Calculated properties

r²SCAN run on Al4TeSeS2, 2D form (remark: doubtful) finished: ionization potential (IP) = 5.66 eV